DFT results

| crystal | case | method | remark | result |
|---|---|---|---|---|
| surface reaction Hf(NH)Br_ads → HfBr_ads + NH_ads at the Hf/N-terminated (100) surface of HfN | - | harmonic transition-state theory on r2SCAN+rVV10//rev-vdW-DF2 | the same calculation in rev-vdW-DF2 missed its lab check on barriers | log₁₀ of the forward rate constant k_f (s⁻¹) at 200 °C -16.5; log₁₀ of the forward rate constant k_f (s⁻¹) at 300 °C -11.3; log₁₀ of the forward rate constant k_f (s⁻¹) at 400 °C -7.6; common logarithm of the rate constant of the back reaction in s⁻¹ per site, at 300 °C and unit coverages 8.4 |
| the reaction Al(CH3)2ClI* → Al(CH3)2I* + Cl* on Al/Cu-terminated η2-CuAl(001) (axes b < c < a) | - | harmonic transition-state theory on RPBE//rev-vdW-DF2 | - | log₁₀ of the forward rate constant k_f (s⁻¹) at 200 °C 5.2; log₁₀ of the forward rate constant k_f (s⁻¹) at 300 °C 6.5; log₁₀ of the forward rate constant k_f (s⁻¹) at 400 °C 7.4; common logarithm of the rate constant of the back reaction in s⁻¹ per site, at 300 °C and unit coverages 5.7 |
| splitting of chemisorbed CH3CH2C into adsorbed CH3CHC and a hydrogen adatom on Al-terminated Ni2Al3(10-11) | - | harmonic transition-state theory on r2SCAN+rVV10//rev-vdW-DF2 | the same calculation in rev-vdW-DF2 missed its lab check on barriers | log₁₀ of the forward rate constant k_f (s⁻¹) at 200 °C 1.8; log₁₀ of the forward rate constant k_f (s⁻¹) at 300 °C 3.8; log₁₀ of the forward rate constant k_f (s⁻¹) at 400 °C 5.2; common logarithm of the rate constant of the back reaction in s⁻¹ per site, at 300 °C and unit coverages 5.9 |
| splitting of chemisorbed SiClI2 into adsorbed SiClI and an iodine adatom on Si-terminated Mo5Si3(110) | - | harmonic transition-state theory on rev-vdW-DF2 | this method missed its lab check on barriers; further bonds break past the saddle | log₁₀ of the forward rate constant k_f (s⁻¹) at 200 °C 11.2; log₁₀ of the forward rate constant k_f (s⁻¹) at 300 °C 11.5; log₁₀ of the forward rate constant k_f (s⁻¹) at 400 °C 11.7; common logarithm of the rate constant of the back reaction in s⁻¹ per site, at 300 °C and unit coverages 3.1 |
| the reaction CH3CHCH3* → CH3CCH3* + H* on Mo/Si-terminated tetragonal MoSi2(110) | - | harmonic transition-state theory on r2SCAN+rVV10//rev-vdW-DF2 | the same calculation in rev-vdW-DF2 missed its lab check on barriers | log₁₀ of the forward rate constant k_f (s⁻¹) at 200 °C 5.6; log₁₀ of the forward rate constant k_f (s⁻¹) at 300 °C 6.9; log₁₀ of the forward rate constant k_f (s⁻¹) at 400 °C 7.8; common logarithm of the rate constant of the back reaction in s⁻¹ per site, at 300 °C and unit coverages 5.4 |
| Si2H6(ads) → SiH3SiH2(ads) + H(ads) on TiSi2(111) (C54 phase, Si termination, I precoverage 5.9 nm⁻²) | lateral cell area: 1.36 nm² | harmonic transition-state theory on optB88-vdW//rev-vdW-DF2 | the same calculation in rev-vdW-DF2 missed its lab check on clean surfaces' barriers; the layer has a lower arrangement that the search missed; the surface itself rearranges; the layer rearranges into a higher form than its reference, and a lower one may exist | log₁₀ of the forward rate constant k_f (s⁻¹) at 200 °C 4.0; log₁₀ of the forward rate constant k_f (s⁻¹) at 300 °C 5.2; log₁₀ of the forward rate constant k_f (s⁻¹) at 400 °C 6.1 |
| dissociation of adsorbed Si3H8 into SiH3SiHSiH3* and H* on Si-terminated WSi2(112) (tetragonal phase) bearing 4.0 N(CH3)2 per nm² | lateral cell area: 1.24 nm² | harmonic transition-state theory on optB88-vdW//rev-vdW-DF2 | the same calculation in rev-vdW-DF2 missed its lab check on clean surfaces' barriers | log₁₀ of the forward rate constant k_f (s⁻¹) at 200 °C -1.6; log₁₀ of the forward rate constant k_f (s⁻¹) at 300 °C 0.6; log₁₀ of the forward rate constant k_f (s⁻¹) at 400 °C 2.1; common logarithm of the rate constant of the back reaction in s⁻¹ per site, at 300 °C and unit coverages 0.4; log10 of the reactive sticking coefficient at 300 °C, neglecting site blocking by the layer -11.2 |
| dissociation of adsorbed CH3N(CH2)CHCH(O)N(CH3)CH3 into adsorbed CH3N(CH)CHCH(O)N(CH3)CH3 and H on Co(0001) | - | harmonic transition-state theory on optB88-vdW//rev-vdW-DF2 | the same calculation in rev-vdW-DF2 missed its lab check on barriers | log₁₀ of the forward rate constant k_f (s⁻¹) at 200 °C 9.4; log₁₀ of the forward rate constant k_f (s⁻¹) at 300 °C 10.1; log₁₀ of the forward rate constant k_f (s⁻¹) at 400 °C 10.5; common logarithm of the rate constant of the back reaction in s⁻¹ per site, at 300 °C and unit coverages 7.5 |